Computed values

common salt
functional: DFT (LDA)
effective mass of electrons: 0.37 m0

triclinic Al6LuYO12 [No. 1]
functional: DFT (r2SCAN)
effective mass of electrons: 0.43 m0